First-principles data

[DFT (PBEsol)] Cl:Si(001)-2×1, band of the Ge-Si stretch of Si bonded to three Cl and Ge (mixed with the skeletal bend at Si bonded to three Cl and Ge; symmetric Si-Cl stretch of Cl bonded to Si; one mode per cell) at the reacting site after the step SiCl2(g) + Cl* → SiCl3* (at a surface Ge atom next to Si), 2.4 nm² cell (remark: not checked against measurements; the product may have lower forms; rough, from few k-points): IR intensity per cell summed over both in-plane directions = 3.3 km/mol
[r2SCAN+rVV10] amorphous SiO2 with 4.1 OH/nm², band of the umbrella of CH3 bonded to O (mixed with the scissor of CH2 bonded to two C; 3 modes per cell) at the reacting site after the step O-H* + Si(nPr)(OMe)3 → O-Si(nPr)(OMe)2* + MeOH, 1.5 nm² cell (remark: not checked against measurements; one small patch, and a learned potential made the glass; the product may have lower forms): infrared intensity I⊥ (per cell, field perpendicular to the surface plane) = 4.4 km/mol